DFT results

At the DFT-r2SCAN level, triclinic CuNb2S5O [No. 1] (uniaxial strain ε = +3% along [010]) (remark: doubtful: two programs disagree under PBEsol) shows a shortest O nearest-neighbour distance of 1.848 Å.
At the DFT-r2SCAN level, monoclinic Ag3AlGa2O6 [No. 12] shows a shortest O nearest-neighbour distance of 1.923 Å and a first-shell O bond distance (max.) of 2.105 Å.
According to DFT-r2SCAN, rhombohedral BaTa2As2O11 [No. 166] (-1.2% (11-20) biaxial strain) (remark: doubtful: two programs disagree under PBEsol) has a shortest O nearest-neighbour distance of 1.650 Å.
According to r²SCAN+D3(BJ), beta-divanadium pentoxide (remark: doubtful) has a shortest O nearest-neighbour distance of 1.559 Å.
At the DFT-r2SCAN level, paramontroseite vanadium(IV) oxide (applied [001]–[100] shear of +3.6%) (remark: doubtful: the cell may not be fully relaxed) shows a shortest O nearest-neighbour distance of 1.831 Å.
According to DFT-r2SCAN, AgCuAsO4 [I-4] (+3% shear strain between [100] and [001]) (remark: doubtful: two programs disagree under PBEsol) has a shortest O nearest-neighbour distance of 1.699 Å.
According to DFT-r2SCAN, monoclinic BaHfAs2O8 [No. 12] (at 16 gigapascals) (remark: doubtful: two programs disagree under PBEsol) has a shortest O nearest-neighbour distance of 1.645 Å.
At the r²SCAN+rVV10 level, monoclinic MoTlOCl4 [No. 5] shows a shortest O nearest-neighbour distance of 1.689 Å and a first-shell O bond distance (max.) of 1.689 Å.
At the DFT-r2SCAN level, monoclinic strontium metavanadate [No. 12] shows a shortest O nearest-neighbour distance of 1.656 Å and a first-shell O bond distance (max.) of 2.072 Å.
At the DFT-HSE06 level, monoclinic Sr2CrNbO6 [No. 12] (remark: not the ground state) shows a shortest O nearest-neighbour distance of 1.969 Å and a first-shell O bond distance (max.) of 1.977 Å.
According to DFT-r2SCAN, Ta6O [C2/m] has a shortest O nearest-neighbour distance of 2.056 Å and a first-shell O bond distance (max.) of 2.260 Å.
At the DFT-r2SCAN level, monoclinic CaPtAs2O8 [No. 12] (+2% (001) biaxial strain, out-of-plane dimension fixed) (remark: doubtful: two programs disagree under PBEsol) shows a shortest O nearest-neighbour distance of 1.646 Å.
According to DFT-r2SCAN, monoclinic Cd3ZnO4 [No. 6] has a shortest O nearest-neighbour distance of 1.957 Å and a first-shell O bond distance (max.) of 2.230 Å.
According to DFT-r2SCAN, monoclinic Mg3ZnO4 [No. 12] has a shortest O nearest-neighbour distance of 2.091 Å and a first-shell O bond distance (max.) of 2.138 Å.
At the DFT-r2SCAN level, two-layer pseudowollastonite (monocalcium silicate) shows a shortest O nearest-neighbour distance of 1.586 Å and a first-shell O bond distance (max.) of 1.665 Å.
At the r²SCAN+D3(BJ) level, SO3 [P21/c] shows a shortest O nearest-neighbour distance of 1.407 Å and a first-shell O bond distance (max.) of 1.630 Å.